Calculated properties

Calculations on Pt4Cu3Ga (space group P4/mmm) with r2SCAN meta-GGA yield a states at the Fermi level per eV per atom of its element (Pt 5d) of 0.13, a states at the Fermi level per eV per atom of its element (Cu 3d) of 0.13, a states at the Fermi level per eV per atom of its element (Ga 4s) of 0.032 and a states at the Fermi level per eV per atom of its element (Ga 4p) of 0.16.
Calculations on YAlGe (space group P-6m2) with r2SCAN meta-GGA yield a states at the Fermi level per eV per atom of its element (Y 4d) of 0.22, a states at the Fermi level per eV per atom of its element (Al 3p) of 0.10, a states at the Fermi level per eV per atom of its element (Ge 4s) of 0.040 and a states at the Fermi level per eV per atom of its element (Ge 4p) of 0.046.
Calculations on CaNiGeSi2 (space group I4mm) with r2SCAN meta-GGA yield a states at the Fermi level per eV per atom of its element (Ca 3d) of 0.12, a states at the Fermi level per eV per atom of its element (Ni 3d) of 0.26, a states at the Fermi level per eV per atom of its element (Ge 4s) of 0.017, a states at the Fermi level per eV per atom of its element (Ge 4p) of 0.30 and a states at the Fermi level per eV per atom of its element (Si 3p) of 0.20.
Calculations on Li4Ga (space group R-3m) with r2SCAN meta-GGA yield a states at the Fermi level per eV per atom of its element (Ga 4s) of 0.035 and a states at the Fermi level per eV per atom of its element (Ga 4p) of 1.10.
With r2SCAN meta-GGA, we obtain for K2Tl2IrO6 (space group C2/m) a states at the Fermi level per eV per atom of its element (Tl 6s) of 0.017, a states at the Fermi level per eV per atom of its element (Tl 6p) of 0.063, a states at the Fermi level per eV per atom of its element (Ir 5d) of 1.56 and a states at the Fermi level per eV per atom of its element (O 2p) of 0.16.
Calculations on HfRhIn5 (space group P4/mmm) with r2SCAN meta-GGA yield a states at the Fermi level per eV per atom of its element (Hf 5d) of 0.76, a states at the Fermi level per eV per atom of its element (Rh 4d) of 0.36, a states at the Fermi level per eV per atom of its element (In 5s) of 0.064 and a states at the Fermi level per eV per atom of its element (In 5p) of 0.17.
Calculations on Ba2Pt5Ge4 (space group Cmce) with r2SCAN meta-GGA yield a states at the Fermi level per eV per atom of its element (Ba 5d) of 0.40, a states at the Fermi level per eV per atom of its element (Pt 5d) of 0.27, a states at the Fermi level per eV per atom of its element (Ge 4s) of 0.050 and a states at the Fermi level per eV per atom of its element (Ge 4p) of 0.32.
Calculations on V5Sb4 (space group I4/m) with r2SCAN meta-GGA yield a states at the Fermi level per eV per atom of its element (V 3d) of 0.44, a states at the Fermi level per eV per atom of its element (Sb 5s) of 0.006 and a states at the Fermi level per eV per atom of its element (Sb 5p) of 0.11.
With r2SCAN meta-GGA, we obtain for Ba2RhIr (space group Amm2) a states at the Fermi level per eV per atom of its element (Ba 5d) of 0.28, a states at the Fermi level per eV per atom of its element (Rh 4d) of 0.49 and a states at the Fermi level per eV per atom of its element (Ir 5d) of 0.51.
Calculations on Cs3Ac2PaTe6 (space group C2/m) with r²SCAN+rVV10 yield a states at the Fermi level per eV per atom of its element (Ac 6d) of 0.65, a states at the Fermi level per eV per atom of its element (Ac 5f) of 0.033, a states at the Fermi level per eV per atom of its element (Pa 6d) of 0.47, a states at the Fermi level per eV per atom of its element (Pa 5f) of 3.35, a states at the Fermi level per eV per atom of its element (Te 5s) of 0.004 and a states at the Fermi level per eV per atom of its element (Te 5p) of 0.051.
With r2SCAN meta-GGA, we obtain for YPd2Zn10 (space group Fmmm) a states at the Fermi level per eV per atom of its element (Y 4d) of 1.40, a states at the Fermi level per eV per atom of its element (Pd 4d) of 0.27 and a states at the Fermi level per eV per atom of its element (Zn 3d) of 0.010.
With r²SCAN+rVV10, we obtain for Au5Bi6 (space group C2/m) a states at the Fermi level per eV per atom of its element (Au 5d) of 0.086, a states at the Fermi level per eV per atom of its element (Bi 6s) of 0.024 and a states at the Fermi level per eV per atom of its element (Bi 6p) of 0.51.
With r2SCAN meta-GGA, we obtain for MnP-type zirconium monotelluride a states at the Fermi level per eV per atom of its element (Zr 4d) of 0.65, a states at the Fermi level per eV per atom of its element (Te 5s) of 0.008 and a states at the Fermi level per eV per atom of its element (Te 5p) of 0.049.
Calculations on Hf2ZnGe (space group P21/m) with r2SCAN meta-GGA yield a states at the Fermi level per eV per atom of its element (Hf 5d) of 0.83, a states at the Fermi level per eV per atom of its element (Zn 3d) of 0.026, a states at the Fermi level per eV per atom of its element (Ge 4s) of 0.009 and a states at the Fermi level per eV per atom of its element (Ge 4p) of 0.079.
With r2SCAN meta-GGA, we obtain for Rb3Na2MgF9 (space group P-3m1) a states at the Fermi level per eV per atom of its element (F 2p) of 1.50.
With r2SCAN meta-GGA, we obtain for Ba5Ga4 (space group C2/m) a states at the Fermi level per eV per atom of its element (Ba 5d) of 0.57, a states at the Fermi level per eV per atom of its element (Ga 4s) of 0.021 and a states at the Fermi level per eV per atom of its element (Ga 4p) of 0.35.
Calculations on Ca2Zn3Al6 (space group P-62m) with r2SCAN meta-GGA yield a states at the Fermi level per eV per atom of its element (Ca 3d) of 0.44, a states at the Fermi level per eV per atom of its element (Zn 3d) of 0.012 and a states at the Fermi level per eV per atom of its element (Al 3p) of 0.28.
With r2SCAN meta-GGA, we obtain for Ca2In (space group Pnma) a states at the Fermi level per eV per atom of its element (Ca 3d) of 0.44, a states at the Fermi level per eV per atom of its element (In 5s) of 0.006 and a states at the Fermi level per eV per atom of its element (In 5p) of 0.97.
Calculations on FeRhSbO6 (space group P-31c) with r²SCAN+U yield a states at the Fermi level per eV per atom of its element (Fe 3d) of 0.037, a states at the Fermi level per eV per atom of its element (Rh 4d) of 1.08, a states at the Fermi level per eV per atom of its element (Sb 5s) of 0.012, a states at the Fermi level per eV per atom of its element (Sb 5p) of 0.014 and a states at the Fermi level per eV per atom of its element (O 2p) of 0.17.
Calculations on Mg5Sb4 (space group Cmce) with r2SCAN meta-GGA yield a states at the Fermi level per eV per atom of its element (Sb 5s) of 0.019 and a states at the Fermi level per eV per atom of its element (Sb 5p) of 0.31.
With r2SCAN meta-GGA, we obtain for Rh17Ge22 (space group I-42d) a states at the Fermi level per eV per atom of its element (Rh 4d) of 0.51, a states at the Fermi level per eV per atom of its element (Ge 4s) of 0.093 and a states at the Fermi level per eV per atom of its element (Ge 4p) of 0.18.
Calculations on Y3NiPt2Sn3 (space group P-62m) with r2SCAN meta-GGA yield a states at the Fermi level per eV per atom of its element (Y 4d) of 0.32, a states at the Fermi level per eV per atom of its element (Ni 3d) of 0.27, a states at the Fermi level per eV per atom of its element (Pt 5d) of 0.13, a states at the Fermi level per eV per atom of its element (Sn 5s) of 0.031 and a states at the Fermi level per eV per atom of its element (Sn 5p) of 0.16.
Calculations on BaCuZn3 (space group Cmcm) with r2SCAN meta-GGA yield a states at the Fermi level per eV per atom of its element (Ba 5d) of 1.22, a states at the Fermi level per eV per atom of its element (Cu 3d) of 0.11 and a states at the Fermi level per eV per atom of its element (Zn 3d) of 0.009.
With r2SCAN meta-GGA, we obtain for LiCeSn2 (space group Cmcm) a states at the Fermi level per eV per atom of its element (Ce 5d) of 0.43, a states at the Fermi level per eV per atom of its element (Ce 4f) of 0.54, a states at the Fermi level per eV per atom of its element (Sn 5s) of 0.033 and a states at the Fermi level per eV per atom of its element (Sn 5p) of 0.22.